am-InGaZnO4, 12 O atoms (those within 4 Å of the defect) at interstitial H (charge -1; as H on metal; nearest metals Ga at 1.6 Å, Zn at 1.8 Å, Zn at 2.9 Å, Zn at 3.2 Å and Zn at 3.3 Å) by r2SCAN (remark: not checked against measurements; a learned potential made the glass; the structure isn't a minimum in HSE06; usually not the lowest form at this charge; without the cell's charged background, about 0.2 eV higher per unit of positive charge) -> average initial-state O 1s core-level binding energy shift relative to the same atoms in the defect-free structure -0.22 eV
a-Ga-Zn-O (cation ratio Ga:Zn = 1:1), 14 O atoms (those within 4 Å of the defect) at interstitial H (charge -1; as H on metal; nearest metals Ga at 1.6 Å, Ga at 2.2 Å, Ga at 3.0 Å, Zn at 3.1 Å and Zn at 3.3 Å) by r2SCAN (remark: not checked against measurements; a learned potential made the glass; usually not the lowest form at this charge; without the cell's charged background, about 0.2 eV higher per unit of positive charge) -> average initial-state O 1s core-level binding energy shift relative to the same atoms in the defect-free structure -0.16 eV
Al-doped HfO2/SiO2 dielectric stack on the (001) surface of silicon, model's 3 O atoms bonded to three Hf and one Al in the amorphous HfO2 in a stack by PBEsol on HSE06 geometries (remark: atoms' shifts narrowly missed their lab check; one small model of the interface; includes this model's interface dipole) -> mean O 1s binding energy shift in the initial-state approximation with respect to the average line position within the amorphous SiO2 on top of the channel 0.41 eV, minimum initial-state O 1s core-level shift relative to the mean binding energy inside the amorphous SiO2 on the top surface of the channel 0.29 eV, highest O 1s binding-energy shift in the initial-state approximation, referenced to the average inside the amorphous SiO2 on top of the channel 0.53 eV
W(110)/a-HfO2/W(110), model's 7 O atoms bonded to three Hf and one W in the amorphous HfO2 in a stack by PBEsol on r2SCAN geometries (remark: atoms' shifts narrowly missed their lab check; one small model of the interface; the stack has a lower, rebuilt form; the shift's zero is unsure by a few tenths of an eV) -> mean O 1s binding energy shift in the initial-state approximation, relative to the average binding energy in amorphous HfO2 at 3–5.5 Å from the metal 0.40 eV, lowest initial-state O 1s chemical shift referenced to the mean peak position in amorphous HfO2 between 3 and 5.5 Å from the metal 0.29 eV, max. initial-state O 1s BE shift vs. the mean BE in a-HfO2, 3–5.5 Å from the metal 0.62 eV